* W5Mn4Ru in P4/mmm, (103) surface: DFT (r2SCAN) surface energy γ 2.65 J m-2
* Heusler Rh2MnSn in Fm-3m, (331) surface: DFT (r2SCAN) surface energy γ 1.71 J m-2
* BaSnS$_2$(210) surface in P2$_1$/c, No. 14: DFT (r2SCAN) surface energy γ 0.38 J m-2
* Ba$_2$Rh$_3$Sn$_5$(021) surface in Ibam, No. 72: DFT (r2SCAN) surface energy γ 0.79 J m-2
* marcasite ruthenium diphosphide(010) surface: DFT (r2SCAN) surface energy γ 1.72 J m-2
* La$_{12}$Ni$_6$Pb(211) surface in Im$\bar{3}$, No. 204, spin-restricted: DFT (r2SCAN) surface energy γ 0.86 J m-2
* copper chromium disulfide(11$\bar{2}$0) surface in R3m, No. 160: DFT (r2SCAN) surface energy γ 0.76 J m-2
* C15 ThMg$_2$(311) surface: DFT (r2SCAN) surface energy γ 1.04 J m-2
* HgGa$_2$O$_4$(100) surface in Fd$\bar{3}$m, No. 227: DFT (r2SCAN) surface energy γ 0.83 J m-2
* Fe$_6$AlGe(113) surface in P4/mmm, No. 123: DFT (r2SCAN) surface energy γ 2.09 J m-2
* Sr2Nb5O9 in P4/mmm, (100) surface: DFT (r2SCAN) surface energy γ 1.33 J m-2
* Mn$_4$Al$_3$(100) surface in C2/m, No. 12: DFT (r2SCAN) surface energy γ 1.44 J m-2
* HfTi$_2$MnCo$_8$(11$\bar{2}$6) surface in R3m, No. 160: DFT (r2SCAN) surface energy γ 2.52 J m-2
* cementite (triiron carbide) in Pnma, No. 62, (010) slab: DFT (r2SCAN) surface energy γ 2.14 J m-2
* Ba2Mg3H10 in C2/m, (10-1) surface, another cut: DFT (r2SCAN) surface energy γ 0.66 J m-2
* MnRh4Ge2 in R-3m, (11-20) surface: DFT (r2SCAN) surface energy γ 1.73 J m-2